DFT results

Q: What does r2SCAN meta-GGA give for the (100) surface of Mg2PdTe2 (space group I-42d)?
A: The surface energy per unit area is 0.46 J/m².

Task: estimate the r²SCAN+U ΔSCF result for Ca3Sc2Si3O12 (space group Ia-3d, #230).
Answer: Ce³⁺ Stokes shift 0.31 eV

Task: estimate the r²SCAN+D4 result for Sc6TaTe7I7 (space group P3, #143).
Answer: bulk modulus K 21 GPa

Q: What does r²SCAN+rVV10 give for BaLa4As2Se2S (space group I4/mmm, #139)?
A: The D_calc is 5.85 g cm⁻³, the energy relative to competing phases is 51 meV/atom, the cohesive energy Ec is 5.52 eV atom⁻¹ and the electronic density of states at the Fermi level N(EF) is 0.35 per eV per atom.

Q: What does r2SCAN meta-GGA give for the (130) V4N5 surface (space group I4/m, #87)?
A: The vacuum work function is 4.26 eV.

Task: estimate the HSE06 hybrid DFT result for CuSO4·H2O (space group P-1, #2).
Answer: calculated smallest direct gap 4.24 eV

Q: What does r2SCAN meta-GGA give for CsZr5O2N4 (space group P-3m1, #164)?
A: The D_calc is 6.93 g cm⁻³, the energy relative to competing phases is 115 meV/atom, the cohesive energy Ec is 6.62 eV atom⁻¹ and the electronic density of states at the Fermi level N(EF) is 0.33 per eV per atom.

Q: What does r2SCAN meta-GGA give for Ni3Hg2Sn (space group Fmm2, #42)?
A: The net magnetization is 0.00 μB per atom.